At the DFT (LDA) level, monolayer MgCl$_2$ on monolayer SnS$_2$ in antiparallel AbC AcB stacking (site order bottom to top, uppercase = anion, coherently strained layers) (remark: not checked against measurements) shows a valence band edge E$_v$ relative to the vacuum above the top surface of -6.714 eV and a conduction band minimum relative to the top vacuum level of -5.244 eV.
According to r2SCAN+rVV10, bilayer GaSe-structure Ga$_2$SSe in AbbA BaaB stacking with Se faces meeting at the interface (S-Ga-Ga-Se below, Se-Ga-Ga-S above) (anion positions in capital letters, lowest atomic plane first) (remark: not checked against measurements) has an E$_{VBM}$ relative to the top-surface vacuum level, at k = Γ + 0.17(K − Γ) of -6.073 eV, a contribution of layer 1 from the bottom to the valence band maximum of 50 %, a contribution of layer 2 from the bottom to the valence band maximum of 50 %, an E$_{CBM}$(M) − E$_{vac}$ (top side) of -3.860 eV, a layer-resolved CBM weight (layer 1, numbered bottom to top) of 50 % and a layer-resolved CBM weight (layer 2, numbered bottom to top) of 50 %.